First-principles data

Compound, Symmetry, Case, Method, Silver vacancy migration energy E_m (machine-learning interatomic potential) [eV], Ag vacancy migration barrier for 3D diffusion (machine-learning potential) [eV]
monoclinic Ag2Tl2SiS4, C2/c, "ion: Ag, by: vacancy", the learned potential PET-MAD (on structures that it relaxed and DFT didn't), 0.67, 0.77
orthorhombic GaMgAgF6, Imma, "ion: Ag, by: vacancy", the learned potential PET-MAD (on structures that it relaxed and DFT didn't), 0.30, 0.56